formula; space group; case; functional; remark; weakest principal silicon-29 hyperfine coupling [MHz]; ²⁹Si principal hyperfine coupling constant (intermediate in magnitude) [MHz]; largest-magnitude principal value of the ²⁹Si hyperfine tensor [MHz]
4H-SiC; -; vacancy on the carbon sublattice neighboring scandium at the silicon position, 4H polytype, charge 0, spin 1/2, on the hexagonal site of C and the quasi-cubic site of Si, about Cs symmetry, nucleus: Si with 3 C at 1.85 to 1.90 Å, 3.23 Å from the atom with the most spin, mean of 2 alike; HSE06 hybrid DFT; the isotropic part lacks core polarization; -29.9; -32.1; -54.1
diamond cubic Si; Fd-3m, no. 227; substitutional tin impurity neighboring a substitutional selenium impurity, charge +1, spin 1/2, about C3v symmetry, nucleus: Si with 3 Si at 2.34 Å and 1 Se at 2.51 Å, with the most spin, mean of 3 alike; HSE06 hybrid DFT; "probably depends on the cell's size; the isotropic part lacks core polarization"; -11.6; -11.8; -52.9